DFT results

With DFT-LDA, we obtain for RbNaF2 (No. 123) a conduction-band effective mass of 0.53 m0.
Calculations on CoCu (P-3m1) with SevenNet-l3i5 (machine-learned potential) yield a formation energy per atom of 0.02 eV/atom.